Calculated properties

Ta4Mn (space group I4/m) was studied in r2SCAN+rVV10, where its average volume per atom equals 16.4 Å³ per atom. AuNi$_4$Ti (space group F$\bar{4}$3m) (under an applied pressure of 7.5 GPa) was studied in OFR2, where its average DOS within approximately ±0.2 eV of the Fermi level equals 0.609 states/eV per atom. SnTaHfTe$_6$ (space group P3m1) (uniaxial [11$\bar{2}$0] strain of +3%) was studied in HSE06+D3(BJ), where its average DOS within approximately ±0.2 eV of the Fermi level equals 0.251 states/eV per atom. α-WCl$_6$ (shear strain of +4.5% between the [1$\bar{1}$00] and [11$\bar{2}$0] directions) was studied in MACE-MPA-0+D3(BJ) (machine-learned potential), where its total energy per atom referenced to zero strain equals 1.611 meV/atom and its shear stress σ$_s$ equals 0.400 GPa.